diamond cubic Si (Fd-3m, no. 227), Au_Si-C_i, charge 0, spin 3/2, about Cs symmetry, nucleus: Si with 4 Si at 2.34 to 2.36 Å, 3.2 Å from the atom with the most spin, mean of 2 alike; r²SCAN on HSE06 geometries (remark: a state with opposed spins is lower; the ground state is unsure; the isotropic part lacks core polarization); isotropic ²⁹Si hyperfine coupling a -12.4 MHz; axial ²⁹Si hyperfine coupling b (A∥ = a + 2b) -1.45 MHz
beta-Si3N4 (P63/m, no. 176), C_Si-V_N, charge 0, spin 1/2, on the N site with 3 Si at a mean 1.73 Å, about Cs symmetry, nucleus: Si with 4 N at 1.73 to 1.74 Å, 5.17 Å from the atom with the most spin, mean of 2 alike; r²SCAN on HSE06 geometries (remark: the isotropic part lacks core polarization); isotropic ²⁹Si hyperfine coupling a -6.48 MHz; axial ²⁹Si hyperfine coupling b (A∥ = a + 2b) -0.40 MHz